Within r²SCAN+rVV10, the (0 3 1) surface of Mg2(BO3)(OH) (Pnma) is found to have a γ_surf of 0.93 J m-2.
Within DFT-r2SCAN, Cs2SrSnI6 (P2_1/c) is found to have a formation energy of -1.50 eV/atom.
Within DFT-r2SCAN, Mn3Fe4Pd (Fmmm) is found to have a density of 7.66 g/cm³, a signed distance to the hull of all other phases (positive above) of 197 meV/atom, a cohesive energy per atom of 3.99 eV/atom and a density of states at the Fermi level of 0.58 per eV per atom.
Within r²SCAN+U, Mn3Fe9O16 (Cm) is found to have a formation energy of -1.78 eV/atom.